DFT-HSE06 run on LiUN2 (I41/amd) finished: theoretical Eg = 2.20 eV
DFT-r2SCAN run on ZrNTe (P4/nmm) finished: formation enthalpy = -1.21 eV atom⁻¹
GW (G0W0@r2SCAN) run on CaY2Te4 (Pnma), start: r²SCAN finished: theoretical Eg = 2.70 eV
r2SCAN+U+rVV10 run on MnHAsO3 (P-31m) finished: incompressibility = 27 GPa